Cs3RbAu2P2 (Pm) by DFT-r2SCAN (remark: without LO-TO splitting) → highest phonon wavenumber at q = 0 (without LO–TO splitting) 295 cm⁻¹
KSrSb (P4/nmm), with the lattice vectors of KCaSb by MVS → calculated minimum vertical band gap 2.088 eV